DFT results

Q: What does r²SCAN give for FeCoRuGe (iron cobalt ruthenium germanide) in #156 (m/n superlattice, m = 3, n = 3)?
A: The bulk modulus is 225 GPa.